HSE06 predicts that a regular Si atom (as a self-trapping site) near the interface of SiO2 on Si(001) (model 4) (2.9 Å deep in the a-SiO₂ layer measured from interface 1, bonded to 4 O) (remark: one site in one model; shallow levels aren't counted) has a stable charge state throughout the Si band gap of 0.00 e.